We ran rev-vdW-DF2 on H at a subsurface interstitial site of Si-terminated NiSi2(111) (energetically most favourable site up to 2.58 Å into the slab, at 2.0 H atoms per square nanometre) and found that its z(H) − z(top atoms of clean surface) is -2.01 Å, its H–Si NN distance is 1.60 Å and its Bader charge on H is -0.57 e.